{"formula": "W", "sg": "Im-3m, no. 229", "case": "coherent (112) twin boundary, ε_⊥ = −3% (tension positive), energies as enthalpies at the resulting constant normal stress", "xc": "LDA on r2SCAN geometries", "remark": "not checked against measurements", "planar fault energy [mJ/m²]": 879}